Calculated properties

Formula, Symmetry, Method, Electron density of states mass [m_e], Effective density of conduction states at 300 K [per cm³], Distance to the next conduction band [eV], Hole mass [m_e], Hole density of states mass [m_e], Effective density of valence states at 300 K [per cm³]
C15H14F2N2Si, No. 2, r2SCAN+rVV10, 8.2, 5.9e+20, 0.12, 15, 12, 1e+21